First-principles data

MACE-MPA-0 (machine-learned potential) predicts that Mo4V (Fmmm, #69) has a formation energy of -0.06 eV per atom. LDA gives an ultrathin sheet of GaS (P-6m2, #187) (number of layers: 4) (remark: doubtful: the cell may not be fully relaxed) an ionization energy of 5.64 eV. Measurements on GaS (P63/mmc) find an ionisation energy of 6.5 eV. PET-MAD-S 1.6 (machine-learned potential) predicts that a bismuth dopant on a tin site (BiSn) in SnGeBr2I2 (P2/m, #10) (sublattice concentration 1/4) (remark: doubtful: it includes the strain energy of another functional's geometry) has a substitution energy of 0.89 eV. HSE06@PBE gives theta-Al2O3(100) (thickness t = 5.7 Å) a computed band gap of 6.11 eV. In experiments on bulk Al2O3 (θ, C2/m), the band gap is 7.4 eV. WC gives CoLiO2(11-20) (P63mc, #186) (thickness t = 5.7 Å) (remark: doubtful: it includes the strain energy of another functional's geometry) a surface energy of 2.28 J/m². r2SCANh gives a neutral vacancy on the carbon sublattice (VC) in InScCS (P3m1, #156) (36-atom supercell) a computed gap between filled and empty levels of 0.716 eV, a net spin moment of the cell of 2 μB and a largest spin moment on one atom of 0.594 μB. rev-vdW-DF2 gives an ultrathin sheet of Ge2Sc2Se5 (P-3m1, #164) (number of layers: 2) an ionization energy of 5.98 eV. PBE+D3(BJ) predicts that ordered Cd0.5Zn0.5O(11-20) (R3m, #160) (thickness t = 5.1 Å) has an ionization energy of 5.68 eV. GGA-PBEsol gives Se substituting for F in KAuF4 (I4/mcm) (1 in 16) a net spin moment of the cell of 1 μB and a largest spin moment on one atom of 0.489 μB. GGA-PBE gives Zr2GeSiO8 (I-4) a computed widest gap near the Fermi level of 3.994 eV and a computed gap between filled and empty levels of 3.994 eV. GGA-PBE gives ReVSi4(100) (C2/m, #12) (thickness t = 11.6 Å) a mean distance to the nearest neighbour of 2.534 Å, a distance between the film's outermost nuclei of 10.26 Å and a shortest distance between two atoms of 2.515 Å. PBE+D3(BJ) gives a vanadium dopant on a tungsten site in WSeTe (P63mc, #186) (-1.5% biaxial strain in the (0001) plane, 1/8 doping) a substitution energy of -0.34 eV. GGA-PBEsol gives the (101) surface of ZnGa2S4 (I-42m) (14.0 Å film) an electron affinity of 4.43 eV. GGA-PBEsol gives Sn2Ba2NaK3O8 (P1, #1) a mean distance from Na to its 5 nearest neighbours of 2.572 Å. GGA-PBE predicts that ordered PdGe0.5Si0.5(100) (Pmn21, #31) (thickness t = 5.2 Å) has a surface energy of 1.09 J/m². LAK predicts that InAlGaP2As (Cm, #8) (remark: doubtful) has an electron effective mass of 0.21 electron masses.